DFT results

Al on B's site in CoBO3 (space group R-3c) was studied in r2SCAN with HSE06 band edges, where its (1+/0) CTL above the VBM equals 1.35 eV, its (1+/0) CTL below the CBM equals 1.91 eV, its (0/1-) CTL above the VBM equals 2.05 eV and its (0/1-) CTL below the CBM equals 1.22 eV.
A chlorine substitutional on selenium next to an indium substitutional on zinc (ClSe–InZn) in zinc(II) selenide was studied in HSE06, where its (2+/0) CTL above the VBM equals 1.62 eV and its (2+/0) CTL below the CBM equals 0.80 eV.
Within r2SCAN+rVV10 with HSE06 band edges, Hg vacancy in CsLiHgTe2 (space group I-4m2) (remark: further charges may be stable) is found to have a (2+/0) CTL above the VBM of 0.19 eV, a (2+/0) CTL below the CBM of 1.31 eV, a (1-/2-) CTL above the VBM of 0.75 eV and a (1-/2-) CTL below the CBM of 0.75 eV.
Ge vacancy in Li2CaGeO4 (space group I-42m) was studied in r2SCAN with HSE06 band edges (remark: further charges may be stable), where its (0/2-) CTL above the VBM equals 3.09 eV, its (0/2-) CTL below the CBM equals 3.08 eV, its (2-/3-) CTL above the VBM equals 3.42 eV, its (2-/3-) CTL below the CBM equals 2.76 eV, its (3-/4-) CTL above the VBM equals 3.85 eV and its (3-/4-) CTL below the CBM equals 2.33 eV.
O vacancy in SnB4O7 (space group Pmn21) (site 4b at 0.14 0.73 0.77) was studied in DD-RSH-CAM (remark: further charges may be stable), where its (2+/0) CTL above the VBM equals 3.12 eV and its (2+/0) CTL below the CBM equals 2.78 eV.
Within r2SCAN+rVV10 with HSE06 band edges, a phosphorus substitutional on selenium (PSe) in arsenic(III) selenide (space group C2/m) (lattice site 4i, frac. coords [0.27, 0, 0.33]) is found to have a (1+/1-) CTL above the VBM of 0.16 eV and a (1+/1-) CTL below the CBM of 0.89 eV.
A sulfur substitutional on oxygen (SO) in columbite-type stannic oxide was studied in r2SCAN with HSE06 band edges (remark: further charges may be stable), where its (4+/2+) CTL above the VBM equals 1.24 eV, its (4+/2+) CTL below the CBM equals 1.89 eV, its (2+/0) CTL above the VBM equals 1.94 eV and its (2+/0) CTL below the CBM equals 1.19 eV.
A fluorine substitutional on tellurium (FTe) in skippenite (Bi2TeSe2) (space group R-3m) was studied in r2SCAN+rVV10 with HSE06 band edges, where its (1+/1-) CTL above the VBM equals 0.82 eV and its (1+/1-) CTL below the CBM equals 0.37 eV.
Within HSE06, a copper substitutional on magnesium (CuMg) in K2MgH4 (space group I4/mmm) (remark: further charges may be stable) is found to have a (0/1-) CTL above the VBM of 2.70 eV and a (0/1-) CTL below the CBM of 1.81 eV.
Within HSE06, a magnesium substitutional on gallium (MgGa) in ordered Sc0.25Ga0.75N (space group Cm) (on the 2a site, fractional coordinates 0.24, 0, 0.9) is found to have a (3+/2+) CTL above the VBM of 0.10 eV, a (3+/2+) CTL below the CBM of 3.29 eV, a (0/1-) CTL above the VBM of 0.47 eV and a (0/1-) CTL below the CBM of 2.91 eV.
A magnesium substitutional on indium (MgIn) in ordered InAs0.75P0.25 (space group Pmm2) (Wyckoff 1b, (x, y, z) = (0, 0.5, 0.02)) was studied in r2SCAN+rVV10 with HSE06 band edges, where its (0/1-) CTL above the VBM equals 0.02 eV and its (0/1-) CTL below the CBM equals 0.62 eV.
C on As's site in BaGe2As2 (space group P42mc) was studied in HSE06, where its (0/1-) CTL above the VBM equals 0.00 eV and its (0/1-) CTL below the CBM equals 0.70 eV.
Within r2SCAN+rVV10 with HSE06 band edges, a samarium substitutional on strontium (SmSr) in Sr3Te2S (space group I4/mmm) (4e site (0, 0, 0.34)) (remark: further charges may be stable; 4f levels left out) is found to have a (1+/0) CTL above the VBM of 2.48 eV and a (1+/0) CTL below the CBM of 0.03 eV.
A titanium substitutional on niobium (TiNb) in Sr4AlNbO8 (space group P2_1/c) was studied in r2SCAN with HSE06 band edges, where its (1+/1-) CTL above the VBM equals 1.10 eV and its (1+/1-) CTL below the CBM equals 3.50 eV.
Within r2SCAN with HSE06 band edges, a vacant barium site (VBa) in Ba2SrSeO6 (space group Fm-3m) is found to have a (1-/2-) CTL above the VBM of 1.17 eV and a (1-/2-) CTL below the CBM of 3.40 eV.
S vacancy in W3MoS8 (space group P-6m2) (site 2h at 1/3 2/3 0.44) was studied in DD-RSH-CAM, where its (0/1-) CTL above the VBM equals 0.98 eV and its (0/1-) CTL below the CBM equals 0.41 eV.
Within r²SCAN, a boron substitutional on aluminum next to a vacant aluminum site (BAl–VAl) in aluminum nitride (remark: B_Al–v_Al can rearrange into a lower defect) is found to have a (1+/0) CTL above the VBM of 0.41 eV, a (0/1-) CTL above the VBM of 1.49 eV, a (1-/2-) CTL above the VBM of 2.05 eV and a (2-/3-) CTL above the VBM of 2.44 eV.
Within r2SCAN with HSE06 band edges, a native nitrogen interstitial (N(i)) in scandium carbodiimide (space group R-3c) is found to have a (1+/1-) CTL above the VBM of 2.50 eV, a (1+/1-) CTL below the CBM of 2.17 eV, a (1-/3-) CTL above the VBM of 3.09 eV and a (1-/3-) CTL below the CBM of 1.58 eV.
Within r2SCAN with HSE06 band edges, a vacant silver site (Va(Ag)) in β-silver metavanadate (space group Cm) (on the 2a site, fractional coordinates 0.3, 0, 0.91) (remark: further charges may be stable) is found to have a (0/1-) CTL above the VBM of 0.56 eV and a (0/1-) CTL below the CBM of 2.30 eV.
Within r²SCAN, an oxygen–silicon divacancy (VO–VSi) in hafnon (hafnium orthosilicate) (remark: v_O–v_Si can rearrange into a lower defect) is found to have a (2-/3-) CTL above the VBM of 5.19 eV.
A chlorine substitutional on oxygen (ClO) in calcium indate (space group Fd-3m) was studied in r2SCAN with HSE06 band edges, where its (1+/0) CTL above the VBM equals 3.51 eV and its (1+/0) CTL below the CBM equals 0.05 eV.
Interstitial Se in HgCd3Se4 (space group P-43m) was studied in r2SCAN+rVV10 with HSE06 band edges, where its (2+/1+) CTL above the VBM equals 0.24 eV, its (2+/1+) CTL below the CBM equals 0.82 eV, its (1+/0) CTL above the VBM equals 0.31 eV and its (1+/0) CTL below the CBM equals 0.76 eV.
A niobium substitutional on tin (NbSn) in spinel tin(IV) nitride (on the 8a site, fractional coordinates 0.12, 0.12, 0.12) was studied in HSE06, where its (1+/0) CTL above the VBM equals 1.64 eV and its (1+/0) CTL below the CBM equals 0.00 eV.
A vacant fluorine site (VF) in LiHo3Ge2O8F2 (space group C2/c) was studied in HSE06 (remark: further charges may be stable; 4f levels left out), where its (1+/0) CTL above the VBM equals 5.00 eV, its (1+/0) CTL below the CBM equals 1.18 eV, its (0/1-) CTL above the VBM equals 5.88 eV and its (0/1-) CTL below the CBM equals 0.30 eV.